Ba2H6CoO6 (P21/c), neutral vacant hydrogen site (site 3 of 3), pure-element reservoirs, 30-atom supercell; DFT (r2SCAN) (remark: doubtful: it includes the strain energy of another functional's geometry); formation energy: 1.06 eV